DFT results

ordered Si0.25Ge0.75O2 (P21212, orthorhombic) by LAK (remark: doubtful: it includes the strain energy of another functional's geometry) => energy of mixing from SiO2 and GeO2 in the P212121 structure 11.90 meV/atom